DFT results

According to GGA-PBEsol, AlInSbBi (space group Pmm2, no. 25) (remark: without LO-TO splitting) has a highest-frequency Γ mode without LO–TO splitting of 292 cm⁻¹.
At the DFT-LDA level, MoAl (space group Cmcm, no. 63) shows an electronic density of states near the Fermi level (within about 0.2 eV) of 0.739 states/eV per atom and a mean carrier speed at the Fermi energy of 3.442 10⁵ m/s.
At the GGA-PBEsol level, BaSrPtGa (space group R3m) (at 2 GPa) shows an a of 4.394 angstrom, a c-axis lattice parameter of 22.67 angstrom, a ρ_calc of 6.435 g/cm³, an average nearest-neighbor distance ⟨dNN⟩ of 2.877 angstrom and an average distance from the Pt site to its 3 nearest neighbors of 2.537 angstrom.
At the HSE level, NaZn₂AlS₄ (space group I-42m, no. 121) shows an elastic tensor component C33 of 70.52 GPa, an elastic tensor component C44 of 33.42 GPa, a ν_VRH of 0.335, a longitudinal wave velocity of the polycrystalline aggregate of 5.527 km/s, a polycrystalline transverse sound velocity of 2.756 km/s and a ΘD (elastic) of 332.0 K.